formula, space group, system, expt., theory, remark, result
Ta2V3Co, "R-3m, rhombohedral", -, -, PET-OMat-S (machine-learned potential), -, modulus of rigidity (Hill average) 79.77 GPa; Hill-averaged Young's modulus 211.0 GPa; elastic tensor component C11 296.6 GPa; elastic tensor component C12 143.5 GPa; elastic tensor component C13 144.1 GPa; elastic tensor component C33 327.3 GPa
MgMoIr2, "P4/mmm, tetragonal", -, -, r2SCAN meta-GGA, -, elastic tensor component C13 154.4 GPa; elastic tensor component C33 257.5 GPa; elastic tensor component C44 153.3 GPa; polycrystalline Poisson's ratio ν (Hill average) 0.254; polycrystalline P-wave velocity 5.163 km/s; S-wave velocity of the polycrystalline material 2.963 km/s
Pd4SnBi, "F-43m, cubic", on the lattice of Ag4SnBi, -, PET-MAD-S 1.6 (machine-learned potential), without LO-TO splitting, highest Γ-point phonon frequency 194 cm⁻¹
Hf5W, P4/mmm, -, -, r2SCAN meta-GGA, -, "DOS within ~0.2 eV of E_F 1.395 states/eV per atom; isotropically averaged Drude plasma energy 4.837 eV; intraband plasma energy for polarisation parallel to the basal plane 5.496 eV; c-axis unscreened plasma energy 3.127 eV; product of resistivity and electron mean free path, averaged over directions 8.394 10⁻¹⁶ Ω m²; product of resistivity and electron mean free path in the ab plane 6.493 10⁻¹⁶ Ω m²"
Y4O, "Pm-3m, cubic", -, -, r2SCAN meta-GGA, -, mass density 5.044 g/cm3; mean NN distance 2.688 Å; a 4.964 Å; first-shell ⟨d⟩ at the Y site 3.168 Å
NbSi2C3, P63mc, -, -, MACE-MPA-0 (machine-learned potential), -, modulus of rigidity (Hill average) 75.66 GPa; Hill-averaged Young's modulus 194.9 GPa; elastic tensor component C11 279.2 GPa; elastic tensor component C12 104.7 GPa; elastic tensor component C13 88.70 GPa; elastic tensor component C33 257.3 GPa
Ta3Mo2Rh, "P4/mmm, tetragonal", -, -, rSCAN, -, DOS within ~0.2 eV of E_F 0.616 states/eV per atom
RbKPdBr3Cl, "Pm, monoclinic", -, -, DFT (PBEsol), -, S-wave velocity of the polycrystalline material 1.389 km/s; elastic Debye temperature θ_D 142.6 K
La3YIn2Se3S3, "Cm, monoclinic", -, -, BEEF-vdW, -, V/N 28 Å^3/atom
NaSe (disodium diselenide), "P-62m, hexagonal", -, -, TASK, -, DOS within ~0.4 eV of E_F 0.356 states/eV per atom
V2MoRh, Fm-3m, -, -, PET-OMat-S (machine-learned potential), -, lowest optical-branch frequency at the BZ center (negative for an imaginary mode) 164.8 cm⁻¹
Pt2RhCu3, "P4/mmm, tetragonal", -, -, r2SCAN meta-GGA, -, enthalpy of formation -0.1 eV/atom
face-centered cubic iridium, -, "+1.6% uniaxial strain along [110], other dimensions held", "unstrained Ir (fcc, Fm-3m): band gap 0 eV (a metal, no gap)", HSE06 hybrid DFT, -, calculated band gap E_g 0.0 eV
CaZr2Ir2, "I4/mmm, tetragonal", +3% biaxial strain in the (001) plane, -, LAK, -, DOS within ~0.2 eV of E_F 0.764 states/eV per atom; E_strain 18.39 meV per atom; mean in-plane stress σ_∥ (positive = tensile) 4.091 GPa
BaBeSnO4, "Cm, monoclinic", -, -, HSE06 hybrid DFT, -, calculated min. direct gap 4.556 eV
HfTe, "I41md, tetragonal", +6.75% shear strain between [110] and [001], -, rev-vdW-DF2, -, E_strain 16.19 meV per atom; shear stress 3.391 GPa